Computed values

With r²SCAN-D4//ωB97X-D3(BJ), we obtain for the gas-phase ion-pair formation e⁻ + Ga(NCO) → Ga⁺ + NCO⁻ + e⁻ (remark: not checked against measurements) a thermochemical threshold energy at 0 K of 7.39 eV.
With PBE0-D3(BJ)//ωB97X-D3(BJ), we obtain for the electron-induced cleavage of a free As(SiH3)2 molecule into neutral As(SiH3), the SiH3⁺ fragment ion and 2 outgoing electrons (remark: not checked against measurements) a thermochemical threshold energy at 0 K of 10.89 eV.
Calculations on the gas-phase dissociative electron attachment e⁻ + Me2NNH2 → (CH3)2NNH + H⁻ (parent molecule: 1,1-dimethylhydrazine) with r²SCAN-D4//ωB97X-D3(BJ) (remark: not checked against measurements) yield a thermochemical threshold energy at 0 K of 2.48 eV.
Calculations on the electron-induced breakup of a free CF3CH2CHF2 molecule into structurally rearranged CHF2CHCF3⁺, a neutral hydrogen atom and 2 outgoing electrons (parent molecule: 1,1,1,3,3-pentafluoropropane) with CCSD(T)//ωB97X-D3(BJ) yield a thermochemical threshold energy at 0 K of 13.59 eV.
Calculations on the gas-phase dissociative ionization e⁻ + Pt(MeCp)Me → PtMe⁺ + MeCp + 2 e⁻ with B2GP-PLYP-D3(BJ)//ωB97X-D3(BJ) (remark: not checked against measurements; a ground state's spin is unsure; lacks the spin-orbit correction) yield a thermochemical threshold energy at 0 K of 11.75 eV.
Calculations on the gas-phase dissociative ionization e⁻ + SnH2(CF3) → SnH2⁺ (as loosely held pieces) + CF3 + 2 e⁻ with CCSD(T)//ωB97X-D3(BJ) (remark: not checked against measurements) yield a thermochemical threshold energy at 0 K of 9.40 eV.
With PBE0-D3(BJ)//ωB97X-D3(BJ), we obtain for the gas-phase EI fragmentation CH3CCl3 + e⁻ → [CH3CCl2]⁺ + Cl + 2e⁻ (parent molecule: 1,1,1-trichloroethane) a thermochemical threshold energy at 0 K of 10.68 eV.
Calculations on the gas-phase ion-pair dissociation e⁻ + MoOF → MoO⁺ + F⁻ + e⁻ with CCSD(T)//ωB97X-D3(BJ) (remark: not checked against measurements; some of this molecule's thresholds have a large triples correction; a ground state's spin is unsure) yield a thermochemical threshold energy at 0 K of 10.12 eV.
With r²SCAN-D4//ωB97X-D3(BJ), we obtain for the gas-phase EI fragmentation pathway CoI(CO)2 + e⁻ → Co(CO)2 + I⁺ + 2e⁻ (remark: not checked against measurements; the double hybrid and the other functionals disagree; includes a large, rough spin-orbit shift) a thermochemical threshold energy at 0 K of 13.12 eV.
Calculations on the gas-phase dissociative electron attachment e⁻ + SiH3Et → SiH3 + C2H5⁻ with B2GP-PLYP-D3(BJ)//ωB97X-D3(BJ) (remark: not checked against measurements) yield a thermochemical threshold energy at 0 K of 3.85 eV.
Calculations on the gas-phase dissociative electron attachment e⁻ + VMe → V⁻ + CH3 with r²SCAN-D4//ωB97X-D3(BJ) (remark: not checked against measurements) yield a thermochemical threshold energy at 0 K of 1.82 eV.
Calculations on the gas-phase dissociative electron attachment e⁻ + SiF2(SMe) → SiF(SMe) + F⁻ with r²SCAN-D4//ωB97X-D3(BJ) (remark: not checked against measurements) yield a thermochemical threshold energy at 0 K of 1.57 eV.
With ωB97M-V//ωB97X-D3(BJ), we obtain for the formation of CH3⁻ and neutral CH3 by electron attachment to gas-phase C2H6 (parent molecule: ethane) (remark: not checked against measurements) a thermochemical threshold energy at 0 K of 3.78 eV.
Calculations on the gas-phase dissociative electron attachment e⁻ + AlH3(NMe3) → AlH2(NMe3)⁻ + H with ωB97M-V//ωB97X-D3(BJ) (remark: not checked against measurements) yield a thermochemical threshold energy at 0 K of 3.51 eV.
With PBE0-D3(BJ)//ωB97X-D3(BJ), we obtain for the gas-phase dissociative electron attachment e⁻ + HfMe(NMe2) → HfMe⁻ + NMe2 (remark: not checked against measurements; the spin-orbit correction may lower a closed shell slightly too much) a thermochemical threshold energy at 0 K of 3.68 eV.
Calculations on the gas-phase dissociative electron attachment e⁻ + HfCl(NH3) → HfCl⁻ + NH3 with B2GP-PLYP-D3(BJ)//ωB97X-D3(BJ) (remark: not checked against measurements) yield a thermochemical threshold energy at 0 K of 0.82 eV.
With ωB97M-V//ωB97X-D3(BJ), we obtain for the gas-phase dissociative electron attachment e⁻ + HfCp2Br → HfCp2 + Br⁻ (remark: not checked against measurements; a ground state's spin is unsure) a thermochemical threshold energy at 0 K of 1.57 eV.
Calculations on the polar dissociation of gaseous SiH3(NSi2H6) under electron impact (negative ion: SiH3⁻, positive ion: rearranged NSi2H6⁺) with ωB97M-V//ωB97X-D3(BJ) (remark: not checked against measurements) yield a thermochemical threshold energy at 0 K of 8.97 eV.
With CCSD(T)//ωB97X-D3(BJ), we obtain for the gas-phase dissociative ionization e⁻ + GaCl(PH3) → GaCl⁺ + PH3 + 2 e⁻ (remark: not checked against measurements) a thermochemical threshold energy at 0 K of 10.05 eV.
Calculations on the gas-phase ion-pair formation e⁻ + TaCl5(py) → TaCl4(py)⁺ + Cl⁻ + e⁻ (py: pyridine) with B2GP-PLYP-D3(BJ)//ωB97X-D3(BJ) (remark: not checked against measurements) yield a thermochemical threshold energy at 0 K of 6.63 eV.
Calculations on dissociative electron capture by SnF3(OH) in the gas phase giving SnF3 + OH⁻ with ωB97M-V//ωB97X-D3(BJ) (remark: not checked against measurements) yield a thermochemical threshold energy at 0 K of 1.90 eV.
Calculations on the gas-phase dissociative ionization e⁻ + SiCpCl → SiCl⁺ + Cp + 2 e⁻ with ωB97M-V//ωB97X-D3(BJ) (remark: not checked against measurements) yield a thermochemical threshold energy at 0 K of 10.35 eV.
Calculations on electron-impact cracking of MoH(CO)5 gas to MoH(CO)4⁺ + CO + 2e⁻ with B2GP-PLYP-D3(BJ)//ωB97X-D3(BJ) (remark: not checked against measurements) yield a thermochemical threshold energy at 0 K of 8.86 eV.
With r²SCAN-D4//ωB97X-D3(BJ), we obtain for the gas-phase EI fragmentation pathway GaCl3(OH2) + e⁻ → GaCl2(OH2) + Cl⁺ + 2e⁻ (remark: not checked against measurements) a thermochemical threshold energy at 0 K of 17.28 eV.
With PBE0-D3(BJ)//ωB97X-D3(BJ), we obtain for the gas-phase EI fragmentation GeH2(PH3) + e⁻ → [GeH(PH3)]⁺ + H + 2e⁻ (remark: not checked against measurements) a thermochemical threshold energy at 0 K of 9.63 eV.
With ωB97M-V//ωB97X-D3(BJ), we obtain for Cl atom elimination from InF2Cl upon gas-phase electron capture to leave the InF2⁻ anion (remark: not checked against measurements) a thermochemical threshold energy at 0 K of 0.45 eV.
Calculations on gas-phase negative ion formation via e⁻ + TiF4(NH3) → TiF3(NH3) + F⁻ with B2GP-PLYP-D3(BJ)//ωB97X-D3(BJ) (remark: not checked against measurements) yield a thermochemical threshold energy at 0 K of 2.08 eV.
With PBE0-D3(BJ)//ωB97X-D3(BJ), we obtain for the gas-phase EI fragmentation RuCl2(NH2) + e⁻ → [RuCl(NH2)]⁺ + Cl + 2e⁻ (remark: not checked against measurements) a thermochemical threshold energy at 0 K of 11.51 eV.
Calculations on the gas-phase dissociative electron attachment e⁻ + 1,3-C4H6 → C2H3⁻ + C2H3 (parent molecule: 1,3-butadiene) with r²SCAN-D4//ωB97X-D3(BJ) (remark: not checked against measurements) yield a thermochemical threshold energy at 0 K of 4.16 eV.
With ωB97M-V//ωB97X-D3(BJ), we obtain for the gas-phase dissociative electron attachment e⁻ + Si(NHMe) → Si⁻ + NHMe (remark: not checked against measurements) a thermochemical threshold energy at 0 K of 2.91 eV.
With ωB97M-V//ωB97X-D3(BJ), we obtain for the gas-phase dissociative electron attachment e⁻ + TiO(OH)2 → TiO(OH)⁻ + OH (remark: not checked against measurements; a ground state's spin is unsure) a thermochemical threshold energy at 0 K of 4.11 eV.
With r²SCAN-D4//ωB97X-D3(BJ), we obtain for the gas-phase EI fragmentation pathway SeS2 + e⁻ → SeS + S⁺ + 2e⁻ (remark: not checked against measurements) a thermochemical threshold energy at 0 K of 12.89 eV.